DFT results

Crystal, Space group, Case, Functional, Remark, Result
HfTiS₄, "Cmmm, orthorhombic", -, r²SCAN, -, computed Eg 0.2 eV
PtPI, -, "2D sheet, +2% biaxial strain in its plane", GGA-PBEsol, -, elastic strain energy 7.174 meV/atom; mean in-plane stress (σxx + σyy)/2 (negative in compression) 1.466 N/m
AuF, "Fm3̄m, cubic", -, GGA-PBEsol, doubtful: the cell is unstable against strain in DFT, elastic stiffness c11 47.99 GPa; elastic stiffness c12 119.0 GPa; elastic stiffness c44 -23.00 GPa
MnFe₅, "P2/m, monoclinic", -0.5% biaxial strain in the (010) plane, GGA-PBEsol, -, computed Eg 0.0 eV